First-principles data

When a neutral aluminum vacancy defect (8-fold site) in Hf4Ta2Al3C3 (space group C2/c) (24-atom supercell) is calculated with HSE06, the density of states N(E) averaged over approximately E_F ± 0.4 eV is 0.369 states/eV per atom.